Calculated properties

compound; system; functional; remark; log10 of net reaction events per site per second at 250 °C, disregarding competing reactions; log10 of net reaction events per site per second at 400 °C, disregarding competing reactions; log10 of net reaction events per site per second at 550 °C, disregarding competing reactions
amorphous SiO2 surface with an OH density of 4.1 nm⁻²; "reaction O-H* + MoF6 → O-MoF5* + HF at a full inhibitor layer of trimethoxy(propyl)silane (bound by Si(nPr)(OMe)3 + H* → SiC5H13O2* + CH4O; 2.8 per nm²), less one molecule per cell,, 1.45 nm² supercell, gas pressure 10 Pa"; transition-state theory on HSE06-D3(BJ)//r2SCAN+rVV10; "not checked against measurements; one patch of a glass that a learned potential made; the slab has a lower form; with estimated vibrations"; -6.2; -4.9; -4.1